DFT results

At the PET-MAD-S 1.6 (machine-learned potential) level, tetragonal HfGeSi₄N₈ (I4̄) shows a bulk modulus of 227 GPa.
According to PW91, orthorhombic FeSb₂(001) (Pnnm) (slab thickness = 7.8 Å) (remark: doubtful) has a work function of 4.1 eV.
At the r2SCAN level, N incorporated on the O sublattice (N_O) (site 6 of 6) in β′-MoO₃ (P2₁/c) (sublattice concentration 1/24) (remark: doubtful: the cells may differ in a second way, such as a distortion that only some of them made, so their differences needn't come from the stated change) shows a substitution energy of 4.8 eV.
At the PBE+D3(BJ) level, an atomically thin sheet of monoclinic Bi₃SbSe₃Te₃ (Cm) (1L) shows a formation energy of -0.2 eV/atom.